Simulation summary

fluorite cadmium fluoride, biaxial ε∥ = +2.25%, (001) plane by DFT-PBE -> strain energy per atom 6.707 meV atom⁻¹, average in-plane stress (tensile positive) 3.821 GPa
germanium (Ge), biaxial ε∥ = -1.5%, (001) plane by LAK -> strain energy per atom 4.628 meV atom⁻¹, average in-plane stress (tensile positive) -2.075 GPa
rutile germanium dioxide, biaxial ε∥ = -2.4%, (001) plane by CHGNet 0.3.0 (machine-learned potential) -> strain energy per atom 11.60 meV atom⁻¹, average in-plane stress (tensile positive) -7.876 GPa
B3N2P (I-4m2, no. 119), +2% biaxial strain in (100), no Poisson relaxation by DFT-PBEsol -> strain energy per atom 13.21 meV atom⁻¹, average in-plane stress (tensile positive) 13.43 GPa